Task: estimate the N12 result for orthorhombic In4AlP4Sb(010) surface (Imm2, No. 44) (film thickness 8.4 Å) (remark: doubtful: it includes the strain energy of another functional's geometry).
Answer: E_surf 0.53 J m⁻²

Q: What does DFT-LDA give for Zn at the Al position (10-fold site) in tetragonal NiAl2 (I4/mmm, No. 139) (sublattice concentration 1/20)?
A: The mean density of states in a window of roughly ±0.4 eV centred on E_F is 0.397 states/eV per atom.